Computed values

Compound; Space group; Method; Remark; Energy of formation [eV per atom]
Hf3NbCu4; P4/mmm, No. 123; r²SCAN; doubtful; -0.03
FeGaAl; I4mm, No. 107; PBEsol; -; -0.28
Ni5AgCu4In2; Cm, No. 8; PBEsol; -; 0.04
Mn2SiGe; P21, No. 4; HSE06; doubtful: it includes the strain energy of another functional's geometry; 0.23